HSE06-D3(BJ)//r²SCAN+rVV10 predicts that the etch step (*Si)(*SiH)2Si(OH) + H2O2(g) → (*SiH)2Si(OH)2 + *Si(OH) (H2O2 breaking the Si-Si back bond) on Si(110), with one H on each top Si atom (1.25 nm² cell) (remark: its k-points omit Γ, so the gap may be too wide) has a calculated thin-slab bandgap (before the etch step, surface states included) of 2.50 eV, a highest occupied level of the slab relative to the vacuum level before reaction of -5.63 eV, a lowest unoccupied level of the slab relative to the vacuum level before reaction of -3.12 eV, a calculated E$_g$ (thin slab with surface states, after the step, any gaseous product desorbed) of 2.53 eV, a top of the slab's occupied states relative to vacuum at the end of the step, with any evolved gas removed of -5.42 eV and a lowest unoccupied energy level of the slab relative to vacuum after the reaction step and removal of any gaseous product of -2.88 eV.

a collision-limit estimate on PBE0-D3(BJ) gives the gas-phase reaction [Sc(vinyl)3]2 → 2 Sc(vinyl)3 (remark: not checked against measurements) a log10 k$_∞$ (s⁻¹), upper bound, 200 °C of 1.3, a log10 k$_∞$ (s⁻¹), upper bound, 300 °C of 4.6 and a log10 k$_∞$ (s⁻¹), upper bound, 400 °C of 6.9.